Formula	System	Method	Remark	Length of the I-Ru bond to the substrate [angstrom]	Perpendicular height above the outermost heavy atom of the adsorbate-free substrate [angstrom]
bare RuAl(110)	I atom (bonded to 2 Ru of the surface; one of 3 alike) of reacted SiI4 (split into ISi (on Ru) and 3 × I (on Ru)), coverage 1.00 per nm²	r2SCAN+rVV10	other products may be lower	2.69	2.3